Computed values

formula, space group, system, functional, calculated band gap [eV], experimental value
ordered Sn0.5Ge0.25Si0.25, "R3m, No. 160", -, optB86b-vdW, 0.00, -
Lu2S2BrI, Pmm2, -, LDA, 2.12, -
BaP, "Immm, No. 71", -, TASK, 1.45, -
Cs3InCl6, "R-3, No. 148", -, Hartree-Fock, 12.11, -
cubic diamond (carbon), -, -1.5% biaxial strain in the (110) plane, HSE06, 5.19, "unstrained C (diamond, Fd-3m): band gap 5.5 eV (300 K)"
Sr2AgAs, "Fm-3m, No. 225", -, PBEsol+D3, 0.00, -
Hf2Nb5VS12, "P1, No. 1", -, HSE06, 1.22, -
Hf2ZrSe2Te4, "P3m1, No. 156", -0.8% uniaxial strain along [11-20], r²SCAN+D3(BJ), 0.00, -